Computed values

| Formula | System | Method | Remark | IIR per cell (E ⊥ surface) [km/mol] |
|---|---|---|---|---|
| low-cristobalite SiO2(101) (single-silanol coverage: 4.9 nm⁻²) | band of the symmetric C-H stretch of CH3 bonded to N (one mode per cell) at the reacting site before the step O-Hf(NEtMe)(OH)2* + H2O → O-Hf(OH)3* + HNEtMe (earlier: Hf(NEtMe)4 binds at O-H and loses NEtMe as HNEtMe, then H2O replaces the grafted group's NEtMe with OH, releasing HNEtMe (twice)), 1.6 nm² cell | r2SCAN+rVV10 | not checked against measurements | 0.6 |